DFT results

PBEsol gives Mg2CdZnSe2S2 in Cm a ΔH_f of -0.98 eV/atom.
HSE06 gives Ru2IrNi in Pmm2 (remark: doubtful: it includes the strain energy of another functional's geometry) a ΔH_f of 0.14 eV/atom.
Experiment gives Ba2SiO4 (Pnma) a formation enthalpy of -2287.8 kJ/mol, or -3.3874 eV/atom (298 K). PBEsol+D3 predicts that Ba2SiO4 in I4/mmm has a ΔH_f of -3.09 eV/atom.
BEEF-vdW gives TaWS4 in P-6m2 a ΔH_f of -0.95 eV/atom.
optB88-vdW gives Bi3SbSe6 in R3m a ΔH_f of -0.33 eV/atom.
PBEsol predicts that PbHgSeTe in P3m1 has a ΔH_f of -0.16 eV/atom.
PBEsol gives Y3ZrSn2 in P-4m2 a ΔH_f of -0.64 eV/atom.
HSE06 predicts that BaSrPd2Ga2 in P-3m1 has a ΔH_f of -0.68 eV/atom.
r2SCAN predicts that SrMgGa4 in P-6m2 has a ΔH_f of -0.38 eV/atom.
HSE06 predicts that CuPdAu7 in P312 has a ΔH_f of -0.06 eV/atom.
PBEsol gives Rb2LiSb in F-43m a ΔH_f of -0.34 eV/atom.
r2SCAN predicts that LiLa2AuO2Te2 in P-4m2 has a ΔH_f of -2.28 eV/atom.
SevenNet-0 (machine-learned potential) gives Li2PbF6 in P-31m a ΔH_f of -2.39 eV/atom.
r2SCAN gives Mg2BeHgZn2Te6 in C2 a ΔH_f of -0.63 eV/atom.
r2SCAN predicts that YMgAl4 in F-43m has a ΔH_f of -0.28 eV/atom.
r2SCAN gives CuAuSn in F-43m a ΔH_f of -0.03 eV/atom.